Calculated properties

When NiTeO in #129 is calculated with GGA-PBEsol, the average DOS within approximately ±0.4 eV of the Fermi level is 0.754 states/eV per atom.
When Zr3PdPt2Zn3In3 in #44 is calculated with r²SCAN+SOC, the average DOS within approximately ±0.4 eV of the Fermi level is 0.350 states/eV per atom.
When La4Pb3GeO4 in #107 is calculated with GAM (remark: doubtful), the average DOS within approximately ±0.4 eV of the Fermi level is 0.403 states/eV per atom.
We ran GGA-PBEsol on PdPt3Ni4Ge2Si2 in #107 and found that its average DOS within approximately ±0.4 eV of the Fermi level is 0.202 states/eV per atom, its arithmetic mean of the Voigt and Reuss shear moduli is 65.55 GPa, its Hill-averaged Young's modulus is 178.5 GPa, its ω_max(Γ) of the simulation cell is 433.4 cm^-1, its enthalpy of mixing ΔH_mix from the P4mm end members Pt2Ni2GeSi and Pd2Ni2GeSi is -1.046 meV atom⁻¹ and its Poisson's ratio from the Hill-averaged bulk and shear moduli is 0.362.
When Zn2Al in #63 is calculated with r²SCAN, the average DOS within approximately ±0.4 eV of the Fermi level is 0.252 states/eV per atom and the ω_max(Γ) of the simulation cell is 343.7 cm^-1.
We ran r²SCAN on Rh3MgIn2 in P-3m1 and found that its average DOS within approximately ±0.4 eV of the Fermi level is 0.254 states/eV per atom and its enthalpy of mixing ΔH_mix from the Pm-3m end members RhIn and RhMg is -101.8 meV atom⁻¹.
We ran rMS-RPBEl on Ti4Ta4SiGe3 in #38 (on the lattice of Zr4Ta4SiGe3) and found that its average DOS within approximately ±0.4 eV of the Fermi level is 0.633 states/eV per atom.
When In3Au3AlAs7 in #160 (on the lattice of In3Ga3AlAs7) is calculated with r²SCAN, the average DOS within approximately ±0.4 eV of the Fermi level is 0.432 states/eV per atom.